| formula | case | method | remark | total energy difference with respect to the Pca2_1 ferroelectric film [meV per formula unit] |
|---|---|---|---|---|
| charge-compensated Y-doped tetragonal HfO₂ (P42/nmc) with Y on 6.25% of cation sites and vacancies on 1.56% of O sites | clamped to the polar phase's (001) plane at 0% biaxial strain, in its own lowest orientation, one quasi-random Hf30Y2O63 cell | DFT (LDA) | the same calculation in r2SCAN+rVV10 missed its lab check; the tetragonal cell is distorted, and is tetragonal only on average | 39.1 |